{"compound": "zinc-blende InP", "system": "P–N complex (P(In)–N(P)), energetically preferred configuration in each charge state", "method": "r2SCAN", "relaxation volume (charge 0) [Å³]": -27.4, "slope of the formation energy with tensile biaxial strain in the (001) plane (charge 0) [meV/%]": 106, "slope of the formation energy with tensile strain under uniaxial stress along [110] (charge 0, minimum over orientations) [meV/%]": -10, "slope of the formation energy with tensile strain under uniaxial stress along [110] (charge 0, maximum over orientations) [meV/%]": 115}